{"compound": "calcium tin telluride Ca3SnTe4", "space_group": "P4/mmm", "method": "r²SCAN with spin–orbit coupling", "remark": "The undoped crystal's own electrons and holes change the coefficient by 10 μV/K or more up to 10¹⁸ per cm³ at 900 K, and the second set's often at heavier doping and lower temperature too. Those values hang on the gap, and on giving electrons and holes the same relaxation time. r2SCAN usually makes a gap too narrow. HSE06 gives these bands a gap of 0.86 eV", "600 K intrinsic carrier concentration [cm^-3]": 3.8e+16, "900 K intrinsic carrier concentration [cm^-3]": 6.5e+17}
{"compound": "rhodium zinc boride Rh8Zn5B4", "space_group": "Cmmm", "method": "r²SCAN with spin–orbit coupling", "remark": "The undoped crystal's own electrons and holes change the coefficient by 10 μV/K or more up to 10²¹ per cm³ at 300 K, up to 10²¹ at 600 K and up to 10²¹ at 900 K, and the second set's often at heavier doping and lower temperature too. Those values hang on the overlap, and on giving electrons and holes the same relaxation time. r2SCAN can close a real gap", "300 K intrinsic carrier concentration [cm^-3]": 5.8e+21, "600 K intrinsic carrier concentration [cm^-3]": 5.8e+21, "900 K intrinsic carrier concentration [cm^-3]": 5.8e+21}
{"compound": "barium zinc hafnium sulfide Ba2ZnHfS5", "space_group": "Cmc21", "method": "HSE06 with spin–orbit coupling", "900 K intrinsic carrier concentration [cm^-3]": 8.9e+14}
{"compound": "lithium yttrium copper phosphide LiYCu2P2", "space_group": "P-3m1", "method": "HSE06 with spin–orbit coupling", "300 K intrinsic carrier concentration [cm^-3]": 1.4e+20, "600 K intrinsic carrier concentration [cm^-3]": 1.5e+20, "900 K intrinsic carrier concentration [cm^-3]": 1.8e+20}
{"compound": "strontium silver oxide SrAg2O2", "space_group": "I41/amd", "method": "r²SCAN with spin–orbit coupling", "900 K intrinsic carrier concentration [cm^-3]": 4.3e+15}
{"compound": "Ba5Sn3 intermetallic", "space_group": "I4/mcm", "method": "HSE06 with spin–orbit coupling", "300 K intrinsic carrier concentration [cm^-3]": 5.9e+19, "600 K intrinsic carrier concentration [cm^-3]": 1.1e+20, "900 K intrinsic carrier concentration [cm^-3]": 1.9e+20}
{"compound": "Cu2HgSnSe2S2", "space_group": "C2", "method": "HSE06 with spin–orbit coupling", "300 K intrinsic carrier concentration [cm^-3]": 2.6e+14, "600 K intrinsic carrier concentration [cm^-3]": 1.1e+17, "900 K intrinsic carrier concentration [cm^-3]": 1.2e+18}
{"compound": "hafnium platinum bismuth antimonide Hf3Pt4Bi2Sb2", "space_group": "I-42m", "method": "r²SCAN with spin–orbit coupling", "remark": "The undoped crystal's own electrons and holes change the coefficient by 10 μV/K or more up to 10¹⁸ per cm³ at 600 K and up to 10¹⁹ at 900 K, and the second set's often at heavier doping and lower temperature too. Those values, of which some even have their sign reversed, hang on the gap, and on giving electrons and holes the same relaxation time. HSE06 gives these bands a gap of 0.71 eV", "300 K intrinsic carrier concentration [cm^-3]": 3.7e+14, "600 K intrinsic carrier concentration [cm^-3]": 2.4e+17, "900 K intrinsic carrier concentration [cm^-3]": 3e+18}
{"compound": "NaCl-type NdSb", "method": "HSE", "300 K intrinsic carrier concentration [cm^-3]": 3.5e+20, "600 K intrinsic carrier concentration [cm^-3]": 3.6e+20, "900 K intrinsic carrier concentration [cm^-3]": 3.9e+20}
{"compound": "strontium indium phosphide SrIn2P2", "space_group": "R-3m", "method": "HSE06 with spin–orbit coupling", "600 K intrinsic carrier concentration [cm^-3]": 6.6e+14, "900 K intrinsic carrier concentration [cm^-3]": 3.6e+16}
{"compound": "Ba4Bi2O", "space_group": "I4/mmm", "method": "HSE06 with spin–orbit coupling", "300 K intrinsic carrier concentration [cm^-3]": 3.6e+14, "600 K intrinsic carrier concentration [cm^-3]": 1.2e+17, "900 K intrinsic carrier concentration [cm^-3]": 1.2e+18}
{"compound": "B2 ScRh", "space_group": "Pm-3m", "method": "r²SCAN with spin–orbit coupling", "remark": "The undoped crystal's own electrons and holes change the coefficient by 10 μV/K or more up to 10²¹ per cm³ at 300 K, up to 10²¹ at 600 K and up to 10²¹ at 900 K, and the second set's often at heavier doping and lower temperature too. Those values, of which some even have their sign reversed, hang on the overlap, and on giving electrons and holes the same relaxation time", "300 K intrinsic carrier concentration [cm^-3]": 2.3e+21, "600 K intrinsic carrier concentration [cm^-3]": 2.4e+21, "900 K intrinsic carrier concentration [cm^-3]": 2.5e+21}
{"compound": "HfZrTiNi3PdAs4", "space_group": "Pm", "method": "HSE06 with spin–orbit coupling", "300 K intrinsic carrier concentration [cm^-3]": 1.4e+20, "600 K intrinsic carrier concentration [cm^-3]": 2.1e+20, "900 K intrinsic carrier concentration [cm^-3]": 3.3e+20}
{"compound": "Cd2OSe", "space_group": "I-42d", "method": "HSE06 with spin–orbit coupling", "600 K intrinsic carrier concentration [cm^-3]": 1.1e+16, "900 K intrinsic carrier concentration [cm^-3]": 3.1e+17}
{"compound": "Bi3InSn2Se8", "space_group": "C2/m", "method": "HSE06 with spin–orbit coupling", "300 K intrinsic carrier concentration [cm^-3]": 1.5e+18, "600 K intrinsic carrier concentration [cm^-3]": 1.2e+19, "900 K intrinsic carrier concentration [cm^-3]": 3e+19}
{"compound": "ordered AgInSe1.5S0.5", "space_group": "C2", "method": "HSE06 with spin–orbit coupling", "600 K intrinsic carrier concentration [cm^-3]": 2e+14, "900 K intrinsic carrier concentration [cm^-3]": 1.9e+16}